With r2SCAN, we obtain for the tantalum titanium carbide Ta2TiC3 (Pmmm, No. 47) a lattice parameter along the a axis of 3.128 Å, a length of lattice vector b of 4.425 Å and a cell length c of 9.371 Å.
Calculations on the S_{I} defect in a sheet of calcium manganese iodide Ca2MnI6 (1 out of 24) with r2SCAN yield a lattice parameter along the a axis of 7.570 Å, a height difference Δz between the highest and lowest atoms of 3.633 Å, an average nearest-neighbor distance at the 3-coordinate dopant site of 2.596 Å and a ΔA_atom/A_atom of -1.295 %.
Calculations on the Ta-W-Ru compound Ta6W5Ru (Immm, No. 71) with r2SCAN yield a lattice parameter along the a axis of 4.549 Å, a length of lattice vector b of 6.429 Å and a cell length c of 13.62 Å.
With r2SCAN, we obtain for the Ga_{Co} defect (site 2 of 2) in Ru-Co compound Ru7Co3 (P-6m2, No. 187) (16.7% Ga doping) a lattice parameter along the a axis of 2.687 Å, a cell length c of 20.74 Å, an average nearest-neighbor distance at the 12-coordinate dopant site of 2.659 Å and a volumetric strain based on volume per atom of 1.204 %.
With PBEsol, we obtain for copper indium telluride (Fdd2, No. 43) a lattice parameter along the a axis of 8.745 Å, a length of lattice vector b of 8.750 Å, a cell length c of 12.38 Å, a ρ_calc of 6.080 g cm⁻³, an avg. NN distance r_NN of 2.620 Å and a mean nearest-neighbour (NN) distance of indium for a coordination number of 4 of 2.816 Å. When CuInTe2 (chalcopyrite, I-42d) is measured, the density is 6.1 g/cm³.
Calculations on ordered Mg0.25Hg0.75Se0.25Te0.75 (Cm, No. 8) with r2SCAN yield a lattice parameter along the a axis of 7.875 Å, a length of lattice vector b of 4.557 Å, a cell length c of 15.06 Å, a ρ_calc of 6.792 g cm⁻³, an avg. NN distance r_NN of 2.770 Å and a mean nearest-neighbour (NN) distance of selenium for a coordination number of 4 of 2.695 Å.
Calculations on the Nb-V-Cr compound Nb2VCr (Cmmm, No. 65) with PBEsol yield a lattice parameter along the a axis of 4.341 Å, a length of lattice vector b of 4.387 Å, a cell length c of 6.220 Å, a ρ_calc of 8.096 g cm⁻³, an avg. NN distance r_NN of 2.659 Å and a mean nearest-neighbour (NN) distance of vanadium for a coordination number of 8 of 2.702 Å.
With r2SCAN, we obtain for As2Ga5InP4 (Pm, No. 6) a lattice parameter along the a axis of 6.865 Å, a length of lattice vector b of 3.950 Å and a cell length c of 9.694 Å.
Calculations on the zirconium titanium niobium nitride Zr2TiNb3N6 (P3m1, No. 156) with r2SCAN yield a lattice parameter along the a axis of 3.032 Å and a cell length c of 16.45 Å.
Calculations on the lithium lutetium sulfide LiLuS2 (R-3m, No. 166) with r2SCAN yield a lattice parameter along the a axis of 3.818 Å and a cell length c of 18.44 Å. Measurements on it find a = 3.813, c = 18.41 Å (α-NaFeO2 type, X-ray diffraction).
With r2SCAN, we obtain for the Co_{Pd} defect in Pt-Pd-Ni compound PtPdNi6 (P4/mmm, No. 123) (1 out of 4) a lattice parameter along the a axis of 3.606 Å, a cell length c of 7.201 Å, an average nearest-neighbor distance at the 12-coordinate dopant site of 2.501 Å and a volumetric strain based on volume per atom of -0.954 %.
With r2SCAN, we obtain for ordered Al0.5Ga0.5 (Amm2, No. 38) a lattice parameter along the a axis of 8.934 Å, a length of lattice vector b of 2.746 Å and a cell length c of 8.590 Å.